Computed values

| formula | system | method | remark | result |
|---|---|---|---|---|
| gas-phase reaction (CH3)2NNH2 → N(CH3)2 + NH2 | - | optB88-vdW//PBE0-D3(BJ) | not checked against measurements | reaction enthalpy at 298 K 250.6 kJ/mol |
| gas-phase reaction PH2(iBu) → PH3 + Me2C=CH2 | - | PBE0-D3(BJ) | not checked against measurements | reaction enthalpy at 298 K 88.4 kJ/mol; ΔS_rxn at 298 K and 1 bar 148 J/(mol K) |
| the gas-phase reaction Mg(iPr-amd)2 + NH3 → Mg(NH2)(iPr-amd) + HiPr-amd | iPr-amd: N,N'-diisopropylacetamidinato | PBE0-D3(BJ) | not checked against measurements | reaction enthalpy at 298 K 120.0 kJ/mol; ΔS_rxn at 298 K and 1 bar 65 J/(mol K) |
| gas-phase oxidative addition of SiH2Cl2 to Ru(C6H6) to form Ru(SiH2Cl)(C6H6)Cl | - | ωB97M-V//ωB97X-D3(BJ) (ωB97X-V for some structures) | this method missed its lab check on transition metals' reaction enthalpies | enthalpy of reaction at 298 K -189.4 kJ/mol; reaction Gibbs energy Δ_rG at 100 °C and 1 bar -128.3 kJ/mol; reaction Gibbs energy Δ_rG at 200 °C and 1 bar -110.8 kJ/mol; reaction Gibbs energy Δ_rG at 300 °C and 1 bar -93.2 kJ/mol; reaction Gibbs energy Δ_rG at 400 °C and 1 bar -75.7 kJ/mol |
| gas-phase reaction SiCl3(NEt2) → SiCl3(NHEt) + C2H4 | - | ωB97M-V//PBE0-D3(BJ) | not checked against measurements | reaction enthalpy at 298 K 75.3 kJ/mol; Gibbs free energy of reaction at 298 K and 1 bar 24 kJ/mol; Gibbs free energy of reaction at 500 K and 1 bar -12 kJ/mol; Gibbs free energy of reaction at 700 K and 1 bar -48 kJ/mol |
| gas-phase silyl group transfer between Nb(CH3O)5 and Si2H6 producing Nb(CH3O)4(SiH3) and SiH3OCH3 | - | ωB97M-V//ωB97X-D3(BJ) | not checked against measurements | enthalpy of reaction at 298 K 21.1 kJ/mol; reaction Gibbs energy Δ_rG at 100 °C and 1 bar 13.2 kJ/mol; reaction Gibbs energy Δ_rG at 200 °C and 1 bar 11.6 kJ/mol; reaction Gibbs energy Δ_rG at 300 °C and 1 bar 10.1 kJ/mol; reaction Gibbs energy Δ_rG at 400 °C and 1 bar 8.6 kJ/mol |
| the gas-phase reaction CH3CHCCCH2 → CH2CCCH + CH3 | - | optB88-vdW//PBE0-D3(BJ) | not checked against measurements | reaction enthalpy at 298 K 340.1 kJ/mol |
| ligand-exchange pathway from ZnCl2 + Al(C2H5)3 to Zn(C2H5)Cl + Al(C2H5)2Cl in the gas phase | - | r2SCAN-D4//ωB97X-D3(BJ) | not checked against measurements | enthalpy of reaction at 298 K -54.2 kJ/mol |